SnPbSe4O12 [P-1] / SCAN+rVV10 / SnSe2O6–PbSe2O6 mixing energy (P21/c endmembers as reference) -0.093 meV/atom